Simulation summary

Task: estimate the r2SCAN result for a tetragonal Fe2V3(110) slab [P4/mmm] (4.1 Å thick film) (remark: doubtful).
Answer: work function φ 4.5 eV

Task: estimate the PBEsol result for the point defect I_Se in monoclinic La4PtS2Se [P2/m] (1-in-4 replacement).
Answer: energy of substitution 1.6 eV

Task: estimate the SevenNet-l3i5 (machine-learned potential) result for Y5Ir4Ni [P4/mmm].
Answer: E_f -0.7 eV atom⁻¹

Task: estimate the PBEsol+SOC result for the (110) surface of MgCe [Pm-3m] (8.0 Å film).
Answer: maximum site-projected spin moment 0.949 μ_B and maximum absolute m_orb over all atomic sites 0.818 μ_B

Task: estimate the PBEsol result for the point defect Bi_Sb (8-fold site) in monoclinic RbSb [P2_1/c] (1-in-16 replacement).
Answer: calculated width of the largest electronic gap close to EF 0.616 eV and calculated E_gap (HOMO-LUMO) 0.616 eV
Experimentally, undoped RbSb (phase not stated) has a band gap of 0.88 eV.

Q: What does PBEsol give for HfNb2Mo3 [P4/mmm]?
A: The D(E) averaged from about 0.4 eV below to about 0.4 eV above EF is 1.003 states/eV per atom.

Q: What does MS1 give for tetragonal SrGa2S4 (strontium thiogallate) [I422]?
A: The me* is 0.45 mₑ.

Q: What does r2SCAN give for the point defect Ag_Nb in cubic niobium monocarbide (1-in-16 replacement)?
A: The D(E) averaged from about 0.4 eV below to about 0.4 eV above EF is 0.398 states/eV per atom.

Q: What does HSE06 give for a tetragonal Ge2HfNi2(100) slab [I4/mmm] (3.8 Å thick film)?
A: The D(E) averaged from about 0.2 eV below to about 0.2 eV above EF is 0.438 states/eV per atom.

Q: What does HSE06 give for a tetragonal GeSc2(001) slab [P4/nmm] (7.4 Å thick film)?
A: The work function φ is 3.3 eV.

Task: estimate the BLYP result for the point defect Pb_W in D019 Ir3W (1-in-6 replacement).
Answer: D(E) averaged from about 0.4 eV below to about 0.4 eV above EF 0.520 states/eV per atom

Task: estimate the PBEsol result for the point defect Ta_V (site 1 of 3) in rhombohedral Cr4V3 [R3m] (1-in-12 replacement).
Answer: D(E) averaged from about 0.4 eV below to about 0.4 eV above EF 0.826 states/eV per atom